Calculated properties

[HSE] La₂HfO₅ in C2/c, No. 15, point defect Cl(O) (site 1 of 3), 2.5% Cl doping: calculated widest gap near the Fermi level = 3.508 eV, calculated gap between filled and empty levels = 1.256 eV, net spin moment of the cell = 1 μB, largest spin moment on one atom = 0.051 μB
[HSEsol] Pt₂SSe₃, neutral point defect v(S) (site 1 of 2) in a sheet, supercell size: 36 atoms: calculated widest gap near the Fermi level = 0.734 eV, calculated gap between filled and empty levels = 0.734 eV
[N12] Al₆As₅Sb in Pmm2, No. 25: calculated widest gap near the Fermi level = 0.906 eV, calculated gap between filled and empty levels = 0.906 eV
[HSE] RbLi₂InCl₆ in R3̄, No. 148: calculated widest gap near the Fermi level = 5.413 eV, calculated gap between filled and empty levels = 5.413 eV